formula, case, method, remark, result
amorphous indium gallium zinc oxide (In:Ga:Zn = 5:1:6 in atomic ratio) with interstitial oxygen, "at a site where it rests at charge 0 as a peroxide ion, with O bonded to In at 2.17 Å, Zn at 2.21 Å, In at 2.55 Å, and O bonded to In at 2.13 Å, In at 2.38 Å, In at 2.41 Å", HSE, "a learned potential made the glass; not checked against measurements, and a related check on crystals missed; a single hole may be bound too weakly; one site in one model", transition level below conduction band (0/-1) 0.10 eV; transition level below conduction band (-1/-2) 0.90 eV; transition level above valence band (0/-1) 1.97 eV; transition level above valence band (-1/-2) 1.18 eV
bare TiN(100) versus amorphous Si3N4 with 4.3 NH2 and 4.3 NH per nm², "initial uptake of tricarbonyl(trimethylenemethane)ruthenium after the inhibitor N,N-dimethylaniline (100 Pa; a layer with a one-molecule gap in each cell wherever it stays), precursor at 10 Pa", transition-state theory on optB88-vdW//r2SCAN+rVV10 (no better than guessing on published processes), "r2SCAN+rVV10 missed its lab check on sticking probabilities; first steps on ideal surfaces, not a film's selectivity; one patch of a glass that a learned potential made; the limits are for a further step that takes 1 s or no time; the slab has a lower form; this approach missed its lab check on selectivity", lower limit of log10 of the uptake rate on TiN(100) over that on Si3N4 (150 °C) 5.0; lower limit of log10 of the uptake rate on TiN(100) over that on Si3N4 (250 °C) 1.6; lower limit of log10 of the uptake rate on TiN(100) over that on Si3N4 (350 °C) -0.8; upper limit of log10 of the uptake rate on TiN(100) over that on Si3N4 (150 °C) 11.7; upper limit of log10 of the uptake rate on TiN(100) over that on Si3N4 (250 °C) 11.2; upper limit of log10 of the uptake rate on TiN(100) over that on Si3N4 (350 °C) 9.0